Calculated properties

We ran r2SCAN+U on PbCo(SeO3)2 (P21) and found that its maximum local magnetic moment is 2.61 μ_B, its magnetisation μ_0M is 0.00 T and its energy of the lowest non-ferromagnetic order relative to the ferromagnetic state is -9.7 meV per magnetic atom.